(20-1) Ta3Te4S2 surface in #12 by r2SCAN+D4 => workfunction 4.97 eV